Calculated properties

formula  space group  system  theory  remark  computed bandgap [eV]
triclinic CuAg₃Si₂Se₆  No. 1  -  DFT-r2SCAN  doubtful: the gap is so narrow that the bands may be crossed or inverted  0.10
monoclinic strontium tellurate (SrTeO₄)  No. 13  (010) surface, thickness t = 18.1 Å  DFT-HSE06  -  3.85
monoclinic Pb₅CdSe₆(010) surface  No. 12  thickness t = 19.1 Å  optPBE-vdW  -  0.67
cubic MgIn₅O₈  No. 216  -  r2SCAN+D3(BJ)  -  0.00